First-principles data

Within DFT-LDA, the (010) surface of NbW (space group Cmmm) (4.5 Å film) is found to have a density of states within about 0.2 eV of the Fermi level of 1.191 states/eV per atom.